Task: estimate the r²SCAN result for rhombohedral K2Pt4Ge2F [R-3m].
Answer: formation energy -0.98 eV/atom

Task: estimate the r²SCAN result for cubic Ti2MoAl [Fm-3m].
Answer: formation energy -0.35 eV/atom

Q: What does PBE give for orthorhombic CsAgZrSe3 [Cmcm]?
A: The formation energy is -1.07 eV/atom.

Experimentally, PbSe (Fm-3m) has a formation enthalpy of -102.9 kJ/mol (298 K).
Q: What does r2SCAN+rVV10 give for tetragonal lead monoselenide [I41/a]?
A: The formation energy is -0.57 eV/atom.